Computed values

Compound & Symmetry & System & Functional & Remark & Result & measured \\
\hline
ScIn$_{2}$AlN$_{4}$ & R3m & - & r2SCAN & - & energy of formation -0.77 eV per atom & - \\
Ti$_{2}$Sn$_{3}$S$_{6}$Se$_{4}$ & P-1 & - & HISS & - & density of states within about 0.4 eV of the Fermi level 0.022 states/eV per atom & - \\
Ca$_{2}$Rh & Fm-3m & (111)-oriented surface, 7.9 Å thick & optB86b-vdW & - & density of states within about 0.2 eV of the Fermi level 0.810 states/eV per atom & - \\
Ni$_{3}$In$_{2}$Se$_{2}$ shandite & - & $\mathrm{N_{Se}}$ defect, substitution level 1/8 & HSE06 & - & density of states within about 0.4 eV of the Fermi level 0.285 states/eV per atom & - \\
Rh$_{4}$CuZnGa$_{2}$ & P4/mmm & $\mathrm{Pb_{Ga}}$ defect (site 2 of 2), substitution level 1/8 & vdW-DF2 & - & density of states within about 0.4 eV of the Fermi level 0.577 states/eV per atom & - \\
rock-salt MgSe & - & - & LAK & - & onset of strong absorption (10 per μm) 4.390 eV; reflectance at 589 nm 17.77 %; refractive index at 589 nm 2.457; extinction coefficient at 589 nm 0.000; refractive index at 193 nm 2.501; extinction coefficient at 193 nm 2.711 & refractive index = 2.44 (rock salt, at 589 nm) \\
BaPd$_{2}$Ga & R-3m & - & PBEsol & without LO-TO splitting & top optical phonon 202 cm⁻¹ & - \\
gamma-VH$_{2}$ & Fm-3m & $\mathrm{W_{V}}$ defect, substitution level 1/16 & AM05 & doubtful: it includes the strain energy of another functional's geometry & substitution energy 1.43 eV & - \\